At the r²SCAN level, SrMg₂Ga₂N₄ (P4/m) shows a ρ_calc of 4.78 g/cm3, a signed distance to the hull of all other phases (positive above) of -31 meV/atom and a cohesive energy per atom of 4.17 eV atom⁻¹. Experiment gives SrMg2Ga2N4 (tetragonal, I4/m) a density of 4.77 g/cm³ (173 K, calculated from X-ray cell).